{"compound": "Ba4CaSe5", "space_group": "R-3m, No. 166", "system": "sheared by +3.38% between the [0001] and [1-100] axes", "method": "PBEsol", "lowest q = 0 optical phonon frequency ν_opt (minus sign if imaginary) [cm⁻¹]": 39.74, "mean electronic dielectric constant ε∞": 5.637, "directionally averaged long-wavelength refractive index": 2.374}
{"compound": "HfZr3I8", "space_group": "R3m, No. 160", "method": "HSE06+D3", "lowest q = 0 optical phonon frequency ν_opt (minus sign if imaginary) [cm⁻¹]": 70.64}
{"compound": "Ca2Pd3Si", "space_group": "R-3m, No. 166", "method": "r2SCAN", "lowest q = 0 optical phonon frequency ν_opt (minus sign if imaginary) [cm⁻¹]": 82.17}
{"compound": "CaInVF6", "space_group": "P312, No. 149", "system": "-2.25% strain along the [0001] axis, no transverse cell relaxation", "method": "PBEsol", "lowest q = 0 optical phonon frequency ν_opt (minus sign if imaginary) [cm⁻¹]": 48.09}
{"compound": "Ga2Al5P4Sb3", "space_group": "R3m, No. 160", "method": "PBEsol", "lowest q = 0 optical phonon frequency ν_opt (minus sign if imaginary) [cm⁻¹]": 32.99, "lattice thermal conductivity at 300 K, averaged over x, y and z [W/m-K]": 14.82, "lattice thermal conductivity perpendicular to the c axis at 300 K [W/m-K]": 18.51, "lattice contribution to the c-axis thermal conductivity at 300 K [W/m-K]": 7.451, "orientation-averaged phonon thermal conductivity at 300 K for isotopically pure material [W/m-K]": 14.99}
{"compound": "ZrMoS4", "space_group": "Pmmn, No. 59", "system": "+3.6% uniaxial deformation along [100]", "method": "r²SCAN+D3(BJ)", "lowest q = 0 optical phonon frequency ν_opt (minus sign if imaginary) [cm⁻¹]": 27.20}
{"compound": "LaTiPt2Zn", "space_group": "I-4m2", "system": "+2.25% biaxial strain in the (100) plane, other dimensions held", "method": "r2SCAN", "lowest q = 0 optical phonon frequency ν_opt (minus sign if imaginary) [cm⁻¹]": 70.33}
{"compound": "SrRhNi", "space_group": "Imma, No. 74", "method": "HSE06", "lowest q = 0 optical phonon frequency ν_opt (minus sign if imaginary) [cm⁻¹]": 96.20}
{"compound": "RbScSe2", "space_group": "P-3m1, No. 164", "method": "PBEsol", "lowest q = 0 optical phonon frequency ν_opt (minus sign if imaginary) [cm⁻¹]": 65.83, "mean electronic dielectric constant ε∞": 6.656, "directionally averaged long-wavelength refractive index": 2.580}
{"compound": "La2ScGa2", "space_group": "Immm, No. 71", "method": "HSE06", "lowest q = 0 optical phonon frequency ν_opt (minus sign if imaginary) [cm⁻¹]": 54.64}
{"compound": "YPdAs", "space_group": "P-6m2, No. 187", "method": "optB88-vdW", "lowest q = 0 optical phonon frequency ν_opt (minus sign if imaginary) [cm⁻¹]": -34.67}
{"compound": "Sc2In2S", "space_group": "R-3m", "system": "-1.5% uniaxial strain along [11-20], other dimensions held", "method": "PBEsol", "lowest q = 0 optical phonon frequency ν_opt (minus sign if imaginary) [cm⁻¹]": 47.77}
{"compound": "In3Ga2P4As", "space_group": "Imm2", "system": "-1% biaxial strain in the (001) plane", "method": "r2SCAN", "lowest q = 0 optical phonon frequency ν_opt (minus sign if imaginary) [cm⁻¹]": 51.87}
{"compound": "Ge4RuP4", "space_group": "P1, No. 1", "system": "-3% biaxial strain parallel to (001)", "method": "PBEsol", "lowest q = 0 optical phonon frequency ν_opt (minus sign if imaginary) [cm⁻¹]": 129.9}
{"compound": "Ga2Al2PAs3", "space_group": "Fmm2, No. 42", "system": "-0.75% biaxial strain parallel to (001)", "method": "r²SCAN+D4", "lowest q = 0 optical phonon frequency ν_opt (minus sign if imaginary) [cm⁻¹]": 95.58, "mean electronic dielectric constant ε∞": 9.233, "directionally averaged long-wavelength refractive index": 3.038}
{"compound": "B1 indium(III) phosphide", "system": "+0.5% biaxial strain parallel to (110)", "method": "PBEsol", "lowest q = 0 optical phonon frequency ν_opt (minus sign if imaginary) [cm⁻¹]": 162.0}